{"formula": "amorphous InGaZnO4 of low density (5.24 g/cm³)", "case": "24 Ga atoms, defect-free, quenched sample 8", "xc": "r2SCAN", "remark": "such values missed their lab check; a learned potential made the glass", "mean absolute C_Q(⁷¹Ga) (all sites) [MHz]": 13.9, "mean absolute ⁷¹Ga quadrupolar coupling constant C_Q over the 23 sites coordinated by 4 O atoms [MHz]": 14.1}